First-principles data

Compound	Symmetry	Case	Method	Remark	Result	measured
bridgmanite (magnesium metasilicate)	-	Si antisite on the Mg site	r2SCAN with HSE06 band edges	further charges may be stable	unpaired-spin count for q = +2 0.00; unpaired-spin count for q = +1 1; unpaired-spin count for q = 0 0.00; unpaired-spin count for q = -2 0.00	-
BaCrP₂O₇	No. 2	(0 0 1) surface, BaO-terminated, with PO₂ beneath	r2SCAN+U	-	surface energy σ 0.7 J/m^2	-
NbZnAl	No. 74	(1 1 0) surface, terminated by half a plane of Nb, with ZnAl beneath	r2SCAN	-	isotropic surface stress f (tensile positive) 1.7 N/m	-
beta-Li3TaO4	C2/c	Mg on Li's site, site 8f at 0.04 0.1 0.13	r2SCAN with HSE06 band edges	further charges may be stable	unpaired-spin count for q = +1 0.00; unpaired-spin count for q = 0 1; unpaired-spin count for q = -3 0.00	-
Hf	P6/mmm	(10-11) surface, ending in Hf over Hf and Hf	r2SCAN	-	workfunction 4.0 eV	Hf (P63/mmc): work function 3.9 eV (commercially pure, 0.2-3% Zr)
stibnite diantimony trisulfide	No. 62	(2 0 1) surface, terminated by 2 Sb, with 2 S, 2 S, S (out of SbS), Sb (out of SbS), Sb, half a plane of S and 2 S beneath, from the bulk band edges	HSE06	-	CBM depth below vacuum 4.1 eV	-
tricalcium dinitride	No. 167	Na at the Ca position	r2SCAN with HSE06 band edges	-	(-/0) charge transition level above the VBM 0.46 eV; (-/0) charge transition level below the CBM 1.26 eV	-
TiGeO4	P21/c	Ti vacancy	r2SCAN with HSE06 band edges	-	unpaired-spin count for q = -3 1; unpaired-spin count for q = -4 0.00	-
Gd₃Bi₀.₇₅Sb₀.₂₅O₃	No. 12	random substitutional alloy	r2SCAN	-	atomic volume 20 A^3/atom	-
monoclinic zirconium(IV) oxide	-	defect pair of La at the Zr position and interstitial F	r2SCAN	the host may rearrange around La_Zr–F_i(0)	(2-/0) charge transition level above the VBM 1.16 eV	-
NbRhGe	No. 216	Si at the Ge position, in the growth that favours it most	r2SCAN with HSE06 band edges	-	defect formation energy E^f for a mid-gap Fermi level 0.67 eV	-
Heusler LuNi₂Sn	No. 225	(1 1 1) surface, terminated by half a plane of Lu, with Ni beneath	r2SCAN	-	surface energy σ 1.6 J/m^2	-